DFT results

GeSc2S2Te2 (space group Imm2), -0.75% axial strain in the [010] direction | r²SCAN | longest Sc bond length in the first coordination shell 2.978 angstrom | average transverse strain 0.084 %